clean (110) facet of W, reaction [C4H10N]* + Hf(NMe2)4 → NMe2* + [C4H10N]Hf(NMe2)3 (Hf(NMe2)4 = tetrakis(dimethylamido)hafnium) at a full inhibitor layer of butylamine (bound by BuNH2 → C4H10N* + ½ H2; 6.1 per nm²), slab cell with a surface area of 1.48 nm² | optB88-vdW//r²SCAN+rVV10 (remark: not checked against measurements; an inhibitor lifts off the surface, over an unknown barrier; from a constrained structure, not a true saddle) | transition-state energy (relative to the separated reactants): 7.31 eV | activation barrier (from the adsorbed state): 8.09 eV
amorphous-phase MgAl<sub>2</sub>O<sub>4</sub>, reaction Al-O + H2O → Al-OH + H-O of one molecule with one Al-O bond, one bond chosen as representative, 1.78 Å long, coordination 4 O at the attacked Al and 3 Al at the leaving O, angles to the bond at that O 112° and 117° | rev-vdW-DF2 on r²SCAN+rVV10 geometries (remark: barely checked against measurements; a learned potential made the glass; other bonds change too; probably about 0.2 eV too low, to judge by coupled cluster on molecules; the search is unsure in glasses with a metal; the attacked bond doesn't fully break; a higher saddle may lie on the way) | transition-state energy (relative to the free gas and the empty glass): 1.48 eV
Si<sub>22</sub>C<sub>22</sub>O<sub>33</sub>H<sub>66</sub> model of organosilicate glass (SiCOH) with a methyl-to-silicon ratio of 1, reaction Si-O + H2 → Si-H + H-O of one molecule with one Si-O bond, scission of a representative 1.64 Å bond, with 2 O and 2 C around the attacked silicon and 2 Si subtending 149° at the leaving oxygen | r²SCAN on r²SCAN+rVV10 geometries (remark: barely checked against measurements; the glass is a bond-switching model; probably about 0.2 eV too low, to judge by coupled cluster on molecules) | transition-state energy (relative to the free gas and the empty glass): 2.81 eV | activation barrier (from the molecule's lowest state beside the bond): 2.69 eV
clean (0001) facet of Ru, reaction Hf(NMe2)4 → C8H23HfN4* + H* (by C-H scission; Hf(NMe2)4 = tetrakis(dimethylamido)hafnium) at a full inhibitor layer of diethyl sulfide (bound by Et2S → C2H5S* + C2H5*; 2.5 per nm²), slab cell with a surface area of 1.57 nm² | rev-vdW-DF2//r²SCAN+rVV10 (remark: not checked against measurements; the inhibitors move aside, over an unknown barrier) | transition-state energy (relative to the separated reactants): 0.53 eV | activation barrier (from the adsorbed state): 1.27 eV | shift of the transition-state energy by the inhibitor (inhibited less uninhibited surface, each at its best site): 3.36 eV | reaction energy (from the separated reactants to the adsorbed products): -0.05 eV
hydroxylated m-ZrO<sub>2</sub>(-111) with 4.5 × 10¹⁴ bridging OH/cm², reaction O-H* + HfCl4 → O-HfCl3* + HCl, slab cell with a surface area of 1.33 nm² | rev-vdW-DF2//r²SCAN+rVV10 (remark: r2SCAN+rVV10 missed its lab check on barriers; a higher saddle may lie on the way; an unconfirmed saddle; the saddle covers only part of the step; the saddle may be that of another motion) | transition-state energy (relative to the separated reactants): -1.96 eV
a-SiO<sub>2</sub> with a surface OH coverage of 4.1 per nm², reaction O-H* + Ru(C6H6)(chd) → O-Ru(C6H6)(chd·H)* (Ru(C6H6)(chd) = (benzene)(1,3-cyclohexadiene)ruthenium) at a full inhibitor layer of (dimethylamino)trimethylsilane (bound by SiMe3(NMe2) + H* → SiC3H9* + C2H7N; 2.8 per nm²), less one molecule per cell,, slab cell with a surface area of 1.45 nm² | HSE06-D3(BJ)//r²SCAN+rVV10 (remark: not checked against measurements; an unconfirmed saddle; one patch of a glass that a learned potential made; the slab has a lower form) | transition-state energy (relative to the separated reactants): 0.81 eV | activation barrier (from the adsorbed state): 1.55 eV | shift of the transition-state energy by the inhibitor (inhibited less uninhibited surface, each at its best site): 1.14 eV
amorphous Al2O3 with 7.2 OH per nm², reaction O-H* + Mo(NtBu)2(NMe2)2 → O-Mo(NtBu)2(NMe2)* + HNMe2 (Mo(NtBu)2(NMe2)2 = bis(tert-butylimido)bis(dimethylamido)molybdenum) at a full inhibitor layer of bis(dimethylamino)dimethylsilane (bound by SiMe2(NMe2)2 + H* → SiC4H12N* + C2H7N; 1.8 per nm²), less one molecule per cell,, 1.11 nm² cell | optB88-vdW//r²SCAN+rVV10 (remark: not checked against measurements; one patch of a glass that a learned potential made; the slab has a lower form; the top may be a constrained point on the way into the layer) | transition-state energy (relative to the separated reactants): -0.81 eV | shift of the transition-state energy by the inhibitor (inhibited less uninhibited surface, each at its best site): 0.47 eV
clean (111) facet of Cu, reaction [C4H10O3P]* + Ru(dmbd)(CO)3 → [C4H10O3P]Ru(dmbd)(CO)2* + CO (Ru(dmbd)(CO)3 = tricarbonyl(2,3-dimethylbutadiene)ruthenium) at a full inhibitor layer of butylphosphonic acid (bound by BuPO3H2 → PC4H10O3* + ½ H2; 5.4 per nm²), slab cell with a surface area of 1.48 nm² | rev-vdW-DF2//r²SCAN+rVV10 (remark: not checked against measurements; from a constrained structure, not a true saddle) | transition-state energy (relative to the separated reactants): 5.43 eV | activation barrier (from the adsorbed state): 5.82 eV
a-Si<sub>3</sub>N<sub>4</sub> with 4.3 NH<sub>2</sub>/nm² and 4.3 NH/nm², reaction Mo(MeCp)(CO)2(NO) → Mo(MeCp)(CO)(NO)* + CO (Mo(MeCp)(CO)2(NO) = dicarbonyl(methylcyclopentadienyl)(nitrosyl)molybdenum) at a full inhibitor layer of acetic acid (bound by AcOH + NH2* → C2H3O2* + NH3; 4.3 per nm²), less one molecule per cell,, slab cell with a surface area of 1.16 nm² | ωB97M-V//r²SCAN+rVV10 (remark: not checked against measurements; its edge-sharing tetrahedra may be unusually reactive; one patch of a glass that a learned potential made; the slab has a lower form) | transition-state energy (relative to the separated reactants): 0.75 eV | activation barrier (from the adsorbed state): 1.73 eV | shift of the transition-state energy by the inhibitor (inhibited less uninhibited surface, each at its best site): 0.56 eV | reaction energy (from the separated reactants to the adsorbed products): 0.01 eV | reaction energy (from the separated reactants to the separated products): 0.18 eV
a-InGaZnO<sub>4</sub> with a surface OH coverage of 6.9 per nm², reaction [C4H9S]* + Ru(tmm)(CO)3 → [C4H9S]Ru(tmm)(CO)2* + CO (Ru(tmm)(CO)3 = tricarbonyl(trimethylenemethane)ruthenium) at a full inhibitor layer of butanethiol (bound by BuSH + OH* → C4H9S* + H2O; 5.2 per nm²), less one molecule per cell,, slab cell with a surface area of 1.16 nm² | r²SCAN+rVV10 (remark: not checked against measurements; an unconfirmed saddle; one patch of a glass that a learned potential made; the slab has a lower form) | transition-state energy (relative to the separated reactants): 1.67 eV | activation barrier (from the adsorbed state): 2.16 eV
amorphous TiO2 with 4.1 OH per nm², reaction O-H* + TiCl4 → O-TiCl3* + HCl at a full inhibitor layer of bis(dimethylamino)dimethylsilane (bound by SiMe2(NMe2)2 + H* → SiC4H12N* + C2H7N; 2.0 per nm²), 1.46 nm² cell | rev-vdW-DF2//r²SCAN+rVV10 (remark: not checked against measurements; from a constrained structure, not a true saddle; one patch of a glass that a learned potential made; the products lie above the transition state) | transition-state energy (relative to the separated reactants): -0.15 eV | shift of the transition-state energy by the inhibitor (inhibited less uninhibited surface, each at its best site): 0.66 eV
pristine (100) surface of TiN, reaction WCl5 → WCl4* + Cl* at a full inhibitor layer of aniline (bound by aniline → C6H6N* + ½ H2; 4.5 per nm²), less one molecule per cell,, slab cell with a surface area of 1.78 nm² | r²SCAN+rVV10 (remark: not checked against measurements; from a constrained structure, not a true saddle) | transition-state energy (relative to the separated reactants): -3.01 eV | shift of the transition-state energy by the inhibitor (inhibited less uninhibited surface, each at its best site): 1.88 eV
bare Mo(110), reaction Mo(MeCp)(CO)2(NO) → O* + C8H7MoNO2* (Mo(MeCp)(CO)2(NO) = dicarbonyl(methylcyclopentadienyl)(nitrosyl)molybdenum) at a full inhibitor layer of acetic acid (bound by AcOH → C2H3O* + O* + ½ H2; 3.9 per nm²), 1.54 nm² cell | rev-vdW-DF2//r²SCAN+rVV10 (remark: not checked against measurements; from a constrained structure, not a true saddle) | transition-state energy (relative to the separated reactants): -1.33 eV | shift of the transition-state energy by the inhibitor (inhibited less uninhibited surface, each at its best site): 4.82 eV
disordered RuO<sub>2</sub> layer on Ru(0001), with 3.8 OH per nm² (a model of ruthenium's native oxide), reaction WF6 → WF5* + F* (with further changes of bonds), slab cell with a surface area of 1.57 nm² | r²SCAN+rVV10 (remark: this method missed its lab check on barriers; one patch of a glass that a learned potential made) | transition-state energy (relative to the separated reactants): -0.62 eV